GaRhO3 (Cmc21) / r2SCAN+rVV10 / hole effective mass along c 1.2 m_0 / hole effective mass along the a axis 2.7 m_0 / m_h* (∥ b) 18 m_0